First-principles data

Calculations on NaTaPd6 (Pmmn) with r2SCAN yield a shear modulus G of 52 GPa and an E of 138 GPa.